Simulation summary

r2SCAN+rVV10 gives Ir_5 on α-cristobalite SiO2(101) with 4.9 F/nm² (lowest-energy flat-lying configuration) (remark: a lower flat form between the capping groups may have been missed; the program warned about an electronic state; the flat form may be barely stable, or a saddle; the flat form isn't level) a shortest Ir-Ir distance within the cluster of 2.32 Å, a shortest distance to a surface F atom of 2.64 Å, a net Bader charge on the cluster of 0.09 e, a net Hirshfeld spin moment on the cluster of 1.1 μB and an adhesion energy against the free cluster frozen in this shape (positive if bound) of 0.85 eV.
r2SCAN+rVV10 predicts that a 4-atom Ir cluster on TiN(111), with a full layer of O in the places of the next N, and H on one O in three (lowest heaped or upright form) (remark: an idealized termination) has a shortest Ir-Ir distance within the cluster of 2.32 Å, a shortest distance to a surface O atom of 2.06 Å, a net Bader charge on the cluster of 0.21 e, a net Hirshfeld spin moment on the cluster of 6.2 μB and an adhesion energy against the free cluster frozen in this shape (positive if bound) of 3.02 eV.